Compound  Space group  Theory  Magnetic moment [μ_B/atom]
orthorhombic NH$_{2}$F$_{7}$  Cmm2  r2SCAN+rVV10  0.00
hexagonal NaCaPt$_{2}$P$_{2}$  P$\bar{6}$m2  r2SCAN+rVV10  0.00
orthorhombic In$_{2}$NbMoS$_{4}$  Pmm2  rev-vdW-DF2  0.00
OsTe2  Pa-3  r²SCAN  0.00